With DFT-PBEsol, we obtain for tetragonal K4H3F [I4/mmm] a mean electron mass of 0.80 m_e.

Calculations on rhombohedral ordered Ge0.125Si0.875C [R3m] with GFN1-xTB (tight binding) yield a mean electron mass of 0.61 m_e.

Calculations on monoclinic Li2HgSnSeTe3 [Cm] with DFT (LDA) (remark: doubtful) yield a mean electron mass of 0.09 m_e.

With DFT-r2SCAN, we obtain for LaScIn2N4 [C2/m] a mean electron mass of 0.23 m_e.

Calculations on Mg3Zn3S2Se2Te2 [P1] with DFT-r2SCAN yield a mean electron mass of 0.19 m_e.

With WC, we obtain for monoclinic MgCd5S4TeSe [Cm] a mean electron mass of 0.12 m_e.

Calculations on Ca2ZrMnO6 [Fm-3m] with DFT-PBEsol (remark: not the ground state; doubtful) yield a mean electron mass of 0.63 m_e.

Calculations on orthorhombic BaSe3 [Cmcm] with mTASK yield a mean electron mass of 0.54 m_e.